crystal, space group, theory, result, measured
Y2AsBr2, P-3m1, r²SCAN, calculated density 4.71 g cm⁻³; energy above the convex hull of competing phases -68 meV atom⁻¹; cohesive energy Ec 4.73 eV atom⁻¹; electronic DOS g(EF) 0.26 per eV per atom, -
BaRhBi, C2/m, r²SCAN, calculated density 8.19 g cm⁻³; energy above the convex hull of competing phases 43 meV atom⁻¹; cohesive energy Ec 3.94 eV atom⁻¹; electronic DOS g(EF) 0.39 per eV per atom, -
BaCa2(AsO4)2, R-3, r²SCAN, calculated density 4.68 g cm⁻³; energy above the convex hull of competing phases 19 meV atom⁻¹; cohesive energy Ec 5.15 eV atom⁻¹, -
IrSi, P213, r²SCAN, calculated density 13.81 g cm⁻³; cohesive energy Ec 6.50 eV atom⁻¹; electronic DOS g(EF) 0.07 per eV per atom, IrSi (Pnma): density 13.1 g/cm³
Li2BaMg(PO4)2, P-3, r²SCAN, calculated density 3.91 g cm⁻³; energy above the convex hull of competing phases 0 meV atom⁻¹; cohesive energy Ec 5.44 eV atom⁻¹, -
ScTiSn, I4/mmm, r²SCAN, calculated density 5.38 g cm⁻³; energy above the convex hull of competing phases 17 meV atom⁻¹; cohesive energy Ec 4.56 eV atom⁻¹; electronic DOS g(EF) 0.60 per eV per atom, -
Mg2Si5N8, Cc, r²SCAN, calculated density 2.97 g cm⁻³; energy above the convex hull of competing phases 56 meV atom⁻¹; cohesive energy Ec 5.61 eV atom⁻¹, -
LiTaTeO6, R3, r²SCAN, calculated density 6.73 g cm⁻³; energy above the convex hull of competing phases -19 meV atom⁻¹; cohesive energy Ec 5.28 eV atom⁻¹, -
Ho4GeSi3, Pmm2, r²SCAN, calculated density 7.93 g cm⁻³; energy above the convex hull of competing phases 6 meV atom⁻¹; electronic DOS g(EF) 0.44 per eV per atom, -
BiScO4, Cmmm, r²SCAN, calculated density 6.83 g cm⁻³; energy above the convex hull of competing phases 24 meV atom⁻¹; cohesive energy Ec 5.06 eV atom⁻¹, -
Nb3SeS3, P63/m, r2SCAN+rVV10, calculated density 5.30 g cm⁻³; energy above the convex hull of competing phases 43 meV atom⁻¹; cohesive energy Ec 5.78 eV atom⁻¹; electronic DOS g(EF) 0.43 per eV per atom, -
In4Sb3P, Pmm2, r2SCAN+rVV10, calculated density 5.52 g cm⁻³; energy above the convex hull of competing phases 25 meV atom⁻¹; cohesive energy Ec 3.03 eV atom⁻¹, -
Sr2AlSbO6, Fm-3m, r2SCAN+rVV10, calculated density 5.99 g cm⁻³; energy above the convex hull of competing phases -53 meV atom⁻¹; cohesive energy Ec 5.62 eV atom⁻¹, -
kesterite-type Cu2ZnGeTe4, -, r2SCAN+rVV10, calculated density 6.02 g cm⁻³; energy above the convex hull of competing phases 11 meV atom⁻¹; cohesive energy Ec 3.21 eV atom⁻¹, "Cu2ZnGeTe4 (stannite, I-42m): density 6.067 g/cm³ (300 K, X-ray)"
Zn2As2O7, C2/c, r²SCAN, calculated density 4.79 g cm⁻³; energy above the convex hull of competing phases 1 meV atom⁻¹; cohesive energy Ec 4.08 eV atom⁻¹, -
Fe7Ni2, C2/m, r²SCAN, calculated density 8.08 g cm⁻³; energy above the convex hull of competing phases 27 meV atom⁻¹; cohesive energy Ec 4.70 eV atom⁻¹; electronic DOS g(EF) 0.78 per eV per atom, -